[r2SCAN] ordered In0.625Ga0.375As0.375Sb0.625 (No. 8), neutral V_In (site 4 of 5), 32-atom cell: mean outward displacement of first-shell atoms from the defect site = -0.363 Å, maximum displacement of a host atom from its unrelaxed position = 0.415 Å
[r2SCAN] AgCu7 (No. 65), neutral V_Ag, 32-atom cell: mean outward displacement of first-shell atoms from the defect site = -0.075 Å, maximum displacement of a host atom from its unrelaxed position = 0.086 Å
[r2SCAN] Ag3Al5 (P2/m), neutral Ag vacancy (next to 6 Ag and 6 Al), 32-atom cell: mean outward displacement of first-shell atoms from the defect site = -0.049 Å, maximum displacement of a host atom from its unrelaxed position = 0.069 Å
[r2SCAN] Ba3Sc2NbO9 (No. 164), neutral V_Ba (site 1 of 2), 30-atom cell: mean outward displacement of first-shell atoms from the defect site = 0.041 Å, maximum displacement of a host atom from its unrelaxed position = 0.114 Å
[r2SCAN] HfZr2O (Pnna), neutral Hf vacancy, 32-atom cell: mean outward displacement of first-shell atoms from the defect site = 0.127 Å, maximum displacement of a host atom from its unrelaxed position = 0.135 Å
[HSE06] ScGa4AlN6 (No. 156), neutral V_N (site 4 of 6), 36-atom cell: mean outward displacement of first-shell atoms from the defect site = -0.099 Å, maximum displacement of a host atom from its unrelaxed position = 0.151 Å
[r2SCAN] Hf2Ti3Nb3C4 (No. 156), neutral Hf_Nb (site 1 of 3), 48-atom cell: mean outward displacement of first-shell atoms from the defect site = 0.029 Å, maximum displacement of a host atom from its unrelaxed position = 0.079 Å
[r2SCAN] Ti2PtPd (No. 65), neutral V_Ti, 32-atom cell: mean outward displacement of first-shell atoms from the defect site = -0.065 Å, maximum displacement of a host atom from its unrelaxed position = 0.245 Å
[r2SCAN] ordered Hf0.5Ti2.5NbN4 (No. 139), neutral V_Nb, 32-atom cell: mean outward displacement of first-shell atoms from the defect site = 0.009 Å, maximum displacement of a host atom from its unrelaxed position = 0.119 Å
[r2SCAN] ScPdAuZn (No. 216), neutral Sc_Pd, 32-atom cell: mean outward displacement of first-shell atoms from the defect site = 0.130 Å, maximum displacement of a host atom from its unrelaxed position = 0.155 Å
[PBEsol] dipotassium tetrabromozincate (No. 11), neutral V_Zn, 28-atom cell (remark: doubtful: the result may have an error that comes from the set-up or the analysis): mean outward displacement of first-shell atoms from the defect site = -0.115 Å
[r2SCAN] In2Ga3AsSb4 (Imm2), neutral Ga-on-In antisite (next to 2 As and 2 Sb), 30-atom cell: mean outward displacement of first-shell atoms from the defect site = -0.136 Å, maximum displacement of a host atom from its unrelaxed position = 0.139 Å
[r2SCAN] NiCu2Al2 (R3m), neutral Cu-on-Al antisite (next to 6 Al and 6 Cu), 35-atom cell: mean outward displacement of first-shell atoms from the defect site = -0.014 Å, maximum displacement of a host atom from its unrelaxed position = 0.037 Å
[r2SCAN] VWMoRu (F-43m), neutral Mo vacancy, 32-atom cell: mean outward displacement of first-shell atoms from the defect site = -0.046 Å, maximum displacement of a host atom from its unrelaxed position = 0.071 Å
[r2SCAN] ordered CuGaSe0.5Te1.5 (No. 5), neutral Ga_Cu, 32-atom cell: mean outward displacement of first-shell atoms from the defect site = 0.152 Å, maximum displacement of a host atom from its unrelaxed position = 0.221 Å
[r2SCAN] ordered In0.5Al0.5As0.375Sb0.625 (No. 8), neutral V_Al (next to 2 As and 2 Sb), 32-atom cell: mean outward displacement of first-shell atoms from the defect site = -0.222 Å, maximum displacement of a host atom from its unrelaxed position = 0.510 Å
[r2SCAN] TaNb4Cu4Si4 (No. 87), neutral V_Cu, 26-atom cell: mean outward displacement of first-shell atoms from the defect site = -0.029 Å, maximum displacement of a host atom from its unrelaxed position = 0.136 Å
[r2SCAN] HfNiSi (No. 166), neutral V_Ni (7-fold site), 36-atom cell: mean outward displacement of first-shell atoms from the defect site = -0.098 Å, maximum displacement of a host atom from its unrelaxed position = 0.292 Å
[r2SCAN] SrLa3Rh8 (No. 160), neutral V_La (next to 1 La, 12 Rh and 3 Sr), 36-atom cell: mean outward displacement of first-shell atoms from the defect site = -0.043 Å, maximum displacement of a host atom from its unrelaxed position = 0.595 Å
[r2SCAN] LaPt4Zn2Al (R-3m), neutral Pt vacancy (4-fold site), 32-atom cell: mean outward displacement of first-shell atoms from the defect site = -0.096 Å, maximum displacement of a host atom from its unrelaxed position = 0.262 Å
[HSE06] carborundum (No. 38), neutral Si_C (next to 2 C), 48-atom cell (remark: doubtful: a label or description may not fit the structure that was computed): mean outward displacement of first-shell atoms from the defect site = 0.262 Å
[r2SCAN] MnFe6Ga6 (No. 71), neutral V_Fe (site 2 of 2), 26-atom cell: mean outward displacement of first-shell atoms from the defect site = -0.035 Å, maximum displacement of a host atom from its unrelaxed position = 0.088 Å
[r2SCAN] Zr4Mo4CN7 (No. 6), neutral V_Mo (site 1 of 4), 32-atom cell: mean outward displacement of first-shell atoms from the defect site = 0.106 Å, maximum displacement of a host atom from its unrelaxed position = 0.592 Å
[PBEsol] MnCoGa2 (No. 139), neutral V_Mn, 32-atom cell: mean outward displacement of first-shell atoms from the defect site = -0.037 Å, maximum displacement of a host atom from its unrelaxed position = 0.095 Å